Computed values

Compound; Space group; Method; Remark; Formation energy [eV per atom]; observed
monoclinic Mg3ScAlSiO8; Cm; DFT-r2SCAN; -; -3.1; -
nickel(II) orthosilicate spinel; -; DFT (LDA); doubtful: it includes the strain energy of another functional's geometry; -1.7; formation enthalpy -328 kcal/mol (spinel, 298 K)
monoclinic MgCd4S3TeSe; Pm; DFT-r2SCAN; -; -0.8; -
cubic HfCoNiIn; F-43m; DFT-PBEsol; -; -0.4; -